DFT results

| crystal | space group | method | heat of formation [eV per atom] |
|---|---|---|---|
| rhombohedral Sc2GaVO6 | R3 | r2SCAN+U | -3.1 |